{"compound": "beta-Si3N4", "system": "C incorporated on the N sublattice, on the N site with 3 Si neighbours at a mean 1.73 Å, net spin 0 μB at charge +1 and 1 μB at charge 0", "method": "DD-r²SCAN", "remark": "such values missed their lab check", "relaxation energy (charge +1, from the geometry of charge 0) [eV]": 1.20, "relaxation energy (charge 0, from the geometry of charge +1) [eV]": 3.74}
{"compound": "baddeleyite-type HfO2", "system": "Ir incorporated on the Hf sublattice, net spin 3 μB at charge +2 and 2 μB at charge +1, in a metastable form at charge +1", "method": "DFT-HSE06", "remark": "the spin is unsure; such values missed their lab check", "relaxation energy (charge +2, from the geometry of charge +1) [eV]": 0.77, "Huang Rhys factor (charge +2, from the geometry of charge +1)": 19, "effective phonon energy (charge +2, along the +2/+1 configuration coordinate) [meV]": 30, "relaxation energy (charge +1, from the geometry of charge +2) [eV]": 0.85, "Huang Rhys factor (charge +1, from the geometry of charge +2)": 22, "effective phonon energy (charge +1, along the +2/+1 configuration coordinate) [meV]": 30}
{"compound": "diamond cubic Si", "space_group": "Fd-3m", "system": "C on Si's site next to a vacancy of Si, net spin 0 μB at charge 0 and 1 μB at charge -1", "method": "DFT-r2SCAN", "remark": "the spin is unsure; may be a broken-symmetry spin state; such values missed their lab check", "relaxation energy (charge 0, from the geometry of charge -1) [eV]": 0.08, "Huang Rhys factor (charge 0, from the geometry of charge -1)": 2.4, "effective phonon energy (charge 0, along the 0/-1 configuration coordinate) [meV]": 32, "relaxation energy (charge -1, from the geometry of charge 0) [eV]": 0.08, "Huang Rhys factor (charge -1, from the geometry of charge 0)": 2.4, "effective phonon energy (charge -1, along the 0/-1 configuration coordinate) [meV]": 33}
{"compound": "4H-SiC", "space_group": "P63mc", "system": "Ti on Si's site next to a vacancy of C, on the hexagonal site of C and the quasi-cubic site of Si, net spin 0 μB at charge 0 and 1 μB at charge -1", "method": "DD-r²SCAN", "remark": "the spin is unsure; a lower electronic state was found; such values missed their lab check", "relaxation energy (charge 0, from the geometry of charge -1) [eV]": 0.47, "Huang Rhys factor (charge 0, from the geometry of charge -1)": 9.5, "effective phonon energy (charge 0, along the 0/-1 configuration coordinate) [meV]": 44, "relaxation energy (charge -1, from the geometry of charge 0) [eV]": 0.48, "Huang Rhys factor (charge -1, from the geometry of charge 0)": 9.4, "effective phonon energy (charge -1, along the 0/-1 configuration coordinate) [meV]": 46}
{"compound": "alpha-quartz SiO2", "space_group": "No. 154", "system": "O-site vacancy complexed with Hf incorporated on the Si sublattice, net spin 0 μB at charge 0 and 1 μB at charge -1", "method": "DFT-r2SCAN", "remark": "the same atoms are lower as another defect; such values missed their lab check", "relaxation energy (charge 0, from the geometry of charge -1) [eV]": 1.03, "Huang Rhys factor (charge 0, from the geometry of charge -1)": 24, "effective phonon energy (charge 0, along the 0/-1 configuration coordinate) [meV]": 32, "relaxation energy (charge -1, from the geometry of charge 0) [eV]": 0.97, "Huang Rhys factor (charge -1, from the geometry of charge 0)": 22, "effective phonon energy (charge -1, along the 0/-1 configuration coordinate) [meV]": 33}
{"compound": "alpha-GaN", "system": "Au interstitial defect, net spin 0 μB at charge +1 and 1 μB at charge 0, in a metastable form at charge +1", "method": "DFT-r2SCAN", "remark": "from an extrapolated curve; such values missed their lab check", "relaxation energy (charge 0, from the geometry of charge +1) [eV]": 1.09}